Calculated properties

Q: What does DFT (r2SCAN) give for monoclinic Tl₂Mn₂SnS₆ [C2/m]?
A: The density of states at the Fermi energy is 0.35 per eV per atom.